## amorphous In-Ga-Zn oxide (In:Ga:Zn = 1:4:1), O atom (neighbours Ga at 1.91 Å (which has 5 O), Ga at 1.98 Å (6 O), In at 2.13 Å (5 O); 2.95 Å from the defect) at an O vacancy holding one H (charge -1; as H on metal; the missing O was bonded to 3 Ga; nearest metals Ga at 1.8 Å, Ga at 2.2 Å, Ga at 2.4 Å, Ga at 2.8 Å and Zn at 3.2 Å)
LAK ΔSCF on r2SCAN geometries results
remark: not checked against measurements; a learned potential made the glass; it may ionize in a larger cell; metals trap two of the electrons, and in HSE06 such forms are almost never as stable as charge +1; without the cell's charged background, about 0.2 eV higher per unit of positive charge
ΔBE(O 1s) relative to the O mean in the defect-free film: -0.40 eV